tetragonal BaCu4TiO(PO4)4 (P4212, no. 90), at 300 K by r²SCAN => median heat-carrier MFP 21 nm, κ-weighted median phonon speed 2.3 km/s, median heat-carrier lifetime 9.3 ps
cryolite-type Na3AlH6, at 300 K by r²SCAN => median heat-carrier MFP 21 nm, κ-weighted median phonon speed 3.3 km/s, median heat-carrier lifetime 4.6 ps
tetragonal Al2GeSe (I-42d, no. 122), at 300 K by r²SCAN => median heat-carrier MFP 230 nm, κ-weighted median phonon speed 2.9 km/s, median heat-carrier lifetime 78 ps
orthorhombic ordered CdTe0.25Se0.75 (Pmm2, no. 25), at 300 K by r2SCAN+rVV10 => median heat-carrier MFP 98 nm, κ-weighted median phonon speed 1.7 km/s, median heat-carrier lifetime 54 ps
tetragonal Ag2CdO4 (I41/amd, no. 141), at 300 K by r²SCAN => median heat-carrier MFP 29 nm, κ-weighted median phonon speed 3.5 km/s, median heat-carrier lifetime 6.0 ps
C (Fd-3m), at 300 K by r²SCAN => median heat-carrier MFP 630 nm, κ-weighted median phonon speed 11 km/s, median heat-carrier lifetime 50 ps
tetragonal MgNiF4 (I41md, no. 109), at 300 K by r2SCAN+U => median heat-carrier MFP 27 nm, κ-weighted median phonon speed 3.3 km/s, median heat-carrier lifetime 7.8 ps
hematite (Fe2O3), at 600 K by r2SCAN+U => median heat-carrier MFP 22 nm, κ-weighted median phonon speed 4.1 km/s, median heat-carrier lifetime 5.2 ps
NdCrOSe2 (C2/m), at 600 K by r²SCAN => median heat-carrier MFP 14 nm, κ-weighted median phonon speed 2.3 km/s, median heat-carrier lifetime 5.8 ps
orthorhombic BiCdS2Cl (Pnma, no. 62), at 300 K by r²SCAN => median heat-carrier MFP 16 nm, κ-weighted median phonon speed 1.5 km/s, median heat-carrier lifetime 11 ps
NaScGe2O6 (C2/c), at 300 K by r²SCAN => median heat-carrier MFP 13 nm, κ-weighted median phonon speed 3.0 km/s, median heat-carrier lifetime 3.7 ps
hexagonal YHSe (P-6m2, no. 187), at 300 K by r²SCAN => median heat-carrier MFP 57 nm, κ-weighted median phonon speed 2.7 km/s, median heat-carrier lifetime 21 ps
hexagonal SrGaAsO (P63mc, no. 186), at 300 K by r²SCAN => median heat-carrier MFP 31 nm, κ-weighted median phonon speed 2.2 km/s, median heat-carrier lifetime 13 ps
cubic ordered Ga0.875Al0.125P (F-43m, no. 216), at 300 K by r²SCAN => median heat-carrier MFP 670 nm, κ-weighted median phonon speed 3.2 km/s, median heat-carrier lifetime 210 ps
monoclinic Ga2Te2S (Cc, no. 9), at 300 K by r2SCAN+rVV10 => median heat-carrier MFP 69 nm, κ-weighted median phonon speed 1.7 km/s, median heat-carrier lifetime 36 ps
cubic TaMnCoAl (F-43m, no. 216), at 300 K by r²SCAN => median heat-carrier MFP 130 nm, κ-weighted median phonon speed 3.5 km/s, median heat-carrier lifetime 34 ps